Formula & System & Theory & Remark & Result \\
\hline
amorphous Ga-Zn oxide (Ga:Zn = 1:1) & O atom (bonded to 3 Ga; 2.49 Å from the defect) at an O vacancy with one H 2.4 Å away (charge -1; as H on metal; the missing O was bonded to 1 Ga and 2 Zn; the metals nearest to the vacant site are Ga at 1.4 Å, Zn at 1.6 Å, Zn at 1.7 Å, Ga at 3.3 Å and Ga at 3.4 Å) & LAK on r2SCAN geometries & such values missed their lab check; a learned potential made the glass; metals trap two of the electrons & ¹⁷O quadrupole coupling C_Q (eQV_zz/h) 5.20 MHz \\
amorphous In-Ga-Zn oxide (In:Ga:Zn = 1:1:4) & O atom (neighbours Ga at 1.94 Å (which has 4 O), Ga at 1.94 Å (4 O), Zn at 2.06 Å (4 O), In at 2.25 Å (5 O); 3.15 Å from the defect) at an O vacancy holding two H (charge 0; as two H on metals; the missing O was bonded to 2 In and 2 Zn; nearest metals In at 2.0 Å, Zn at 2.1 Å, Zn at 2.2 Å, In at 2.9 Å and Ga at 3.1 Å) & LAK on r2SCAN geometries & such values missed their lab check; a learned potential made the glass & ¹⁷O quadrupole coupling C_Q (eQV_zz/h) -2.40 MHz; EFG asymmetry parameter η 0.54 \\
amorphous InZnO_x (In/Zn = 1/5) & O atom (bonded to 4 Zn at 1.93 to 2.05 Å), pristine structure from quench run 3 & r2SCAN with semicore states & such values missed their lab check; a learned potential made the glass & ¹⁷O quadrupole coupling C_Q (eQV_zz/h) -0.86 MHz \\
amorphous GaZnO_x (Ga/Zn = 5/1) & O atom (bonded to 3 Ga; 3.35 Å from the defect) at an O vacancy holding two H (charge +2; as one H on metal and a hydroxyl; the missing O was bonded to 2 Ga and 1 Zn; nearest metals Ga at 1.8 Å, Ga at 2.1 Å, Zn at 2.5 Å, Ga at 2.9 Å and Ga at 3.1 Å) & HSE06 on r2SCAN geometries & such values missed their lab check; a learned potential made the glass & ¹⁷O quadrupole coupling C_Q (eQV_zz/h) 4.65 MHz \\
a-In2O3 & O atom (bonded to 4 In; 3.11 Å from the defect) at an O vacancy with one H 2.1 Å away (charge -1; as H on metal; the missing O was bonded to 3 In; the metals nearest to the vacant site are In at 1.6 Å, In at 1.8 Å, In at 2.1 Å, In at 3.6 Å and In at 3.8 Å) & HSE06 on r2SCAN geometries & such values missed their lab check; a learned potential made the glass; it may ionize in a larger cell; metals trap two of the electrons, and in HSE06 such forms are almost never as stable as charge +1 & ¹⁷O quadrupole coupling C_Q (eQV_zz/h) 2.48 MHz \\
amorphous Ga-Zn oxide (Ga:Zn = 1:2) & O atom (of a hydroxyl; neighbours Ga at 1.89 Å (which has 4 O), Zn at 2.03 Å (4 O); H at 0.999 Å; 1.0 Å from the defect) at interstitial H (charge +1; as a hydroxyl; nearest metals Ga at 2.4 Å, Zn at 2.4 Å, Zn at 2.5 Å, Zn at 2.9 Å and Zn at 3.0 Å) & r2SCAN & such values missed their lab check; a learned potential made the glass; includes a lasting rearrangement of the glass & ¹⁷O quadrupole coupling C_Q (eQV_zz/h) 6.60 MHz; EFG asymmetry parameter η 0.46 \\
amorphous In-Zn oxide (In:Zn = 5:1) & O atom (bonded to 3 In and 1 Zn; 3.86 Å from the defect) at an O vacancy (charge +2; the missing O was bonded to 3 In; nearest metals In at 1.9 Å, In at 2.0 Å, In at 2.2 Å, In at 3.7 Å and In at 3.9 Å) & LAK on r2SCAN geometries & such values missed their lab check; a learned potential made the glass & ¹⁷O quadrupole coupling C_Q (eQV_zz/h) -2.91 MHz \\
a-InGaZnO (In:Ga:Zn = 1:3:2) & O atom (bonded to 1 In, 1 Ga and 2 Zn; 2.91 Å from the defect) at an O vacancy (charge +2; the missing O was bonded to 1 In, 2 Ga and 1 Zn; nearest metals In at 2.1 Å, Zn at 2.3 Å, Ga at 2.4 Å, Ga at 2.4 Å and In at 2.8 Å) & HSE06 on r2SCAN geometries & such values missed their lab check; a learned potential made the glass & ¹⁷O quadrupole coupling C_Q (eQV_zz/h) 2.45 MHz \\
a-InGaZnO (In:Ga:Zn = 5:1:3) & O atom (bonded to 2 In and 2 Zn; to 1 In and 2 Zn without the defect; 3.49 Å from the defect) at an O vacancy with one H 3.0 Å away (charge -1; as H on metal; the missing O was bonded to 1 Ga and 2 Zn; the metals nearest to the vacant site are Ga at 1.6 Å, Zn at 1.7 Å, Zn at 2.0 Å, Zn at 3.0 Å and Zn at 3.2 Å) & r2SCAN & such values missed their lab check; a learned potential made the glass; it may ionize in a larger cell; metals trap two of the electrons, and in HSE06 such forms are almost never as stable as charge +1 & ¹⁷O quadrupole coupling C_Q (eQV_zz/h) -2.71 MHz; EFG asymmetry parameter η 0.39 \\
a-InGaZnO (In:Ga:Zn = 1:1:2) & O atom (bonded to 2 In and 2 Zn; 2.78 Å from the defect) at an O vacancy holding one H (charge -1; as H on metal; the missing O was bonded to 1 In and 3 Zn; nearest metals Zn at 1.7 Å, In at 1.8 Å, Zn at 2.2 Å, Zn at 2.5 Å and Zn at 3.5 Å) & HSE06 on r2SCAN geometries & such values missed their lab check; a learned potential made the glass; it may ionize in a larger cell; metals trap two of the electrons, and in HSE06 such forms are almost never as stable as charge +1 & ¹⁷O quadrupole coupling C_Q (eQV_zz/h) -3.03 MHz \\
a-InGaZnO (In:Ga:Zn = 2:1:2) & O atom (bonded to 1 In, 1 Ga and 1 Zn; 2.87 Å from the defect) at interstitial H (charge -1; as a hydroxyl; nearest metals Ga at 2.3 Å, Zn at 2.4 Å, In at 2.9 Å, Zn at 3.1 Å and In at 3.3 Å) & LAK on r2SCAN geometries & such values missed their lab check; a learned potential made the glass; the structure isn't a minimum in HSE06; metals trap two of the electrons, and in HSE06 such forms are almost never as stable as charge +1; includes a lasting rearrangement of the glass & ¹⁷O quadrupole coupling C_Q (eQV_zz/h) 4.42 MHz \\
amorphous InZnO_x (In/Zn = 2/1) & O atom (bonded to 4 In; 2.77 Å from the defect) at an O vacancy holding one H (charge +1; as H on metal; the missing O was bonded to 3 In and 1 Zn; nearest metals In at 2.1 Å, In at 2.2 Å, In at 2.5 Å, Zn at 2.7 Å and In at 3.6 Å) & r2SCAN & such values missed their lab check; a learned potential made the glass; includes a lasting rearrangement of the glass & ¹⁷O quadrupole coupling C_Q (eQV_zz/h) 2.20 MHz; EFG asymmetry parameter η 0.41 \\